Task: estimate the r2SCAN+rVV10 result for a free-standing (001) film of 10 cation layers cut from α-PbO2-type (Pbcn) GeO2 (indexed on a 4.3 × 5.3 × 4.8 Å cell, bare) (remark: not checked against measurements; the k-mesh can miss a band edge).
Answer: mean electron affinity χ of the two faces, referenced to the bulk conduction band minimum 6.31 eV

Task: estimate the HSE06 on r2SCAN+rVV10 geometries result for a freestanding HfO₂ membrane with (001) faces and 6 cation layers, derived from the tetragonal P42/nmc polymorph (Miller indices referred to a 3.6 × 3.6 × 5.2 Å cell, 4 H₂O adsorbed per 25 Å² surface cell on each side) (remark: not checked against measurements; it may have no barrier to the lower form; some molecules are loosely bound and turn easily; sensitive to the arrangement of H; only metastable; the k-mesh can miss a band edge).
Answer: mean electron affinity χ of the two faces, referenced to the bulk conduction band minimum 2.04 eV